{"formula": "a-Si3N4 with 4.3 NH2/nm² and 4.3 NH/nm²", "case": "reaction [C2H3O2]* + Ru(tmm)(CO)3 → [C2H3O2]Ru(tmm)(CO)2* + CO (Ru(tmm)(CO)3 = tricarbonyl(trimethylenemethane)ruthenium) at a full inhibitor layer of acetic acid (bound by AcOH + NH2* → C2H3O2* + NH3; 4.3 per nm²), 1.16 nm² cell", "xc": "r²SCAN+rVV10", "remark": "not checked against measurements; an unconfirmed saddle; its edge-sharing tetrahedra may be unusually reactive; one patch of a glass that a learned potential made; the slab has a lower form", "energy of the transition state with respect to the separated reactants [eV]": 1.32, "activation barrier from the adsorbed state [eV]": 1.97}
{"formula": "aqueous cleavage of the Si-N bond of Si(OH)3-NH2 (a cluster model of silicon nitride) by acetic acid", "case": "3 further explicit waters, etchant at 1 mol/L, associative path", "xc": "ωB97M-V/C-PCM//B3LYP-D4", "remark": "this method missed its lab check", "Gibbs energy change ΔG for forming the prereaction complex from the separated reactants at 25 °C [kJ/mol]": 13.4, "relative Gibbs energy of TS1 (Si-O formation, 25 °C, separated reactants taken as zero) [kJ/mol]": 19.5, "free energy of the adduct intermediate relative to the isolated reactants at 25 °C [kJ/mol]": -7.5, "ΔG of TS2 vs. separated reactants (Si–N cleavage, 25 °C) [kJ/mol]": 11.0, "relative free energy of the product complex (PC) at 25 °C, with the sum of the isolated reactants set to zero [kJ/mol]": -10.4}
{"formula": "amorphous InGaZnO4 (cooled at 270 K/ps)", "case": "O atom (bonded to 1 In, 1 Ga and 2 Zn at 1.93 to 2.19 Å), defect-free, quenched sample 6", "xc": "LAK on r²SCAN geometries", "remark": "such values missed their lab check; a learned potential made the glass", "¹⁷O QCC (C_Q) [MHz]": -2.74}
{"formula": "subsurface H interstitial at the Si-terminated TaSi2(10-12) surface", "case": "1.0 H atoms/nm², most stable site 2.15 to 4.3 Å deep", "xc": "rev-vdW-DF2", "H height above the topmost atoms of the clean surface [Å]": -3.49, "distance from the hydrogen atom to its nearest silicon neighbor [Å]": 1.90, "distance from the hydrogen atom to its nearest tantalum neighbor [Å]": 1.91, "Bader charge of the hydrogen atom [e]": -0.52}